formula & space group & measured & method & result \\
\hline
V2MnRh9 & P4/mmm & - & DFT (r2SCAN) & maximum integrated spin magnetization within an atomic sphere 3.80 μB \\
KBiSnI6 & P312 & - & r2SCAN+rVV10 & in-plane (ab) electron effective mass 0.97 m₀; c-axis electron effective mass 1.1 m₀ \\
monoclinic Fe$_{2}$CoNi$_{8}$ & No. 12 & - & DFT (r2SCAN) & Fe 3d partial density of states at the Fermi level per eV per Fe atom 0.51; Co 3d partial density of states at the Fermi level per eV per Co atom 0.54; Ni 3d partial density of states at the Fermi level per eV per Ni atom 0.77 \\
V2CoPtH & P4/mmm & - & DFT (r2SCAN) & H 1s electron count per atom (filled states) 1.2; centre of gravity of the occupied H 1s states with respect to the Fermi energy -8.20 eV \\
trigonal TlNiCoCl$_{6}$ & No. 149 & - & hybrid DFT (HSE06) & calculated band-gap energy 2.49 eV \\
orthorhombic Y$_{2}$Zn$_{2}$Al & No. 65 & - & DFT (r2SCAN) & Y 4d electron count per atom (filled states) 2.4; centre of gravity of the occupied Y 4d states with respect to the Fermi energy -1.83 eV; Zn 3d electron count per atom (filled states) 9.9; centre of gravity of the occupied Zn 3d states with respect to the Fermi energy -7.35 eV; Al 3p electron count per atom (filled states) 2.6; centre of gravity of the occupied Al 3p states with respect to the Fermi energy -1.97 eV \\
monoclinic Li$_{2}$Mn$_{2}$Cl$_{7}$ & No. 12 & - & hybrid DFT (HSE06) & calculated minimum direct band gap 0.99 eV \\
α-LiVO(PO$_{4}$) & - & - & hybrid DFT (HSE06) & calculated minimum direct band gap 3.22 eV \\
Y3Pd12In & P4/mmm & - & DFT (r2SCAN) & ΔE$_{f}$ -0.78 eV per atom \\
monoclinic Cu$_{2}$SO$_{4}$ & No. 15 & Cu2SO4 (Fddd): density = 3.605 g/cm³ & DFT (r2SCAN) & distance to the convex hull 101 meV atom⁻¹; cohesive energy E$_{c}$ 4.10 eV per atom; ρ 4.08 g/cm³ \\
trigonal AgRuTaO$_{6}$ & No. 149 & - & DFT (r2SCAN) & volume 12.2 Å3/atom \\
monoclinic Ti$_{3}$O$_{3}$N$_{2}$ & No. 8 & - & DFT (r2SCAN) & second-order elastic constant C$_{44}$ 120 GPa; second-order elastic constant C$_{55}$ 84.1 GPa; second-order elastic constant C$_{66}$ 55.4 GPa; second-order elastic constant C$_{15}$ 7.8 GPa; second-order elastic constant C$_{25}$ -3.1 GPa; second-order elastic constant C$_{35}$ -3.4 GPa \\
orthorhombic YSeF & No. 63 & - & DFT (r2SCAN) & ΔE$_{f}$ -3.20 eV per atom \\
Pr3Ni4Ge4 & Immm & - & DFT (r2SCAN) & spectral reflectance R(λ) at 450 nm 35 %; spectral reflectance R(λ) at 550 nm 43 %; spectral reflectance R(λ) at 633 nm 50 %; spectral reflectance R(λ) at 650 nm 51 % \\
hexagonal Mg$_{2}$Co$_{3}$Si & No. 194 & - & DFT (r2SCAN) & volume 13.2 Å3/atom \\
NiSiSe3 & C2/m & - & r2SCAN+rVV10 & calculated minimum direct band gap 1.02 eV \\
NaSr2InI6 & R3 & - & r2SCAN+rVV10 & In 5s electron count per atom (filled states) 2.0; DOS-weighted average of E − E$_{VBM}$ over occupied In 5s states -2.50 eV; In 5p electron count per atom (filled states) 1.0; I 5p electron count per atom (filled states) 5.6; DOS-weighted average of E − E$_{VBM}$ over occupied I 5p states -1.93 eV \\
orthorhombic RhSbTe & No. 29 & - & DFT (r2SCAN) & energy separation between the two highest valence bands 0.43 eV \\
monoclinic Cs$_{5}$BaTaP$_{4}$ & No. 9 & - & r2SCAN+rVV10 & minimum Ta–P interatomic distance 2.40 Å; minimum Ba–P interatomic distance 3.24 Å; minimum Cs–P interatomic distance 3.41 Å \\
ScCoAs & P21/m & - & DFT (r2SCAN) & plasma frequency ω$_{p}$ 1.57 eV; root mean square (RMS) electron velocity on the Fermi surface 1.75 ×10⁵ m/s; ρλ 40.2 ×10⁻¹⁶ Ω m²; min. plasma freq. 0.82 eV; maximum Drude plasma frequency 2.23 eV; product of resistivity and electron mean free path along the most favourable axis 22.3 ×10⁻¹⁶ Ω m² \\
CaYSe2F & P4/nmm & - & r2SCAN shifted to the HSE06 gap & n$_{∞}$ 2.40; ε$_{inf}$ 5.77; real refractive index (589 nm) 2.49; Δn(λ → ∞) 0.039; 589 nm birefringence 0.148; direct absorption onset at α = 1 μm⁻¹ 0.66 eV \\
Ba2VH6 & Fm-3m & - & DFT (r2SCAN) & spacing between the uppermost valence band and the next one of like spin 0.00 eV \\
La2Br5 & P21/m & - & r2SCAN+rVV10 shifted to the HSE06 gap & RI at 589 nm (45° from the c axis) 1.91; refractive index at 589 nm for light polarized along b 2.00; refractive index at 589 nm for light polarized at 44° to a 2.02 \\
tetragonal SrRuGa & No. 129 & - & DFT (r2SCAN) & Sr 4d partial density of states at the Fermi level per eV per Sr atom 0.39; Ru 4d partial density of states at the Fermi level per eV per Ru atom 0.69; Ga 4s partial density of states at the Fermi level per eV per Ga atom 0.043; Ga 4p partial density of states at the Fermi level per eV per Ga atom 0.40 \\